r2SCAN predicts that Ta<sub>6</sub>W<sub>5</sub>Sn<sub>2</sub> (P4/mmm) has an E<sub>f</sub> of -0.06 eV atom⁻¹. HSE06 predicts that YCuTh<sub>2</sub>O<sub>5</sub>Se (P4/nmm) has a calculated minimum direct band gap of 2.53 eV and a calculated band gap with SOC of 2.45 eV. r2SCAN predicts that the (001) surface of Fe3Rh2Ga (Immm) (slab: large) has an oxygen adsorption energy calculated with the r²SCAN functional of 0.66 eV. HSE06 predicts that GaWO3(OH)3 (P63) has a calculated energy gap of 5.00 eV.